compound	case	method	remark	log10 of the net rate per site in s⁻¹, ignoring competing reactions (150 °C)	log10 of the net rate per site in s⁻¹, ignoring competing reactions (250 °C)	log10 of the net rate per site in s⁻¹, ignoring competing reactions (350 °C)
clean W(110)	reaction HfCl4 → HfCl3* + Cl* at a full inhibitor layer of diethyl sulfide (bound by Et2S → C2H5S* + C2H5*; 2.7 per nm²), less one molecule per cell,, lateral cell area 1.48 nm², under 10 Pa of gas	transition-state theory on optB88-vdW//r2SCAN+rVV10	not checked against measurements; the product can fall back, so it assumes a further step that takes 1 s; with estimated vibrations	-3.2	-2.5	-2.0